{"compound": "hexagonal scandium monosulphide", "space_group": "P6₃/mmc, hexagonal", "method": "rev-vdW-DF2", "remark": "doubtful: it includes the strain energy of another functional's geometry", "formation energy from the elements [eV atom⁻¹]": -2.11, "expt.": "ScS (NaCl type, Fm-3m): formation enthalpy -413 kJ/mol, or -2.14 eV/atom (298 K)"}